{"compound": "SrGe4", "space_group": "R-3m, No. 166", "method": "r2SCAN+rVV10", "formation energy [eV/atom]": -0.33}
{"compound": "Na2B6Se3", "space_group": "R-3c, No. 167", "method": "r²SCAN", "formation energy [eV/atom]": -0.39}